Computed values

DFT-HSE06 predicts that the (100) surface of HgGeSe (space group Pmn21) (7.8 Å film) has a calculated band gap E_g of 0.74 eV. r2SCAN+SOC predicts that AlAuTi(11-20) surface (space group P-6m2) (8.7 Å thin film) has a calculated band gap E_g of 0.00 eV.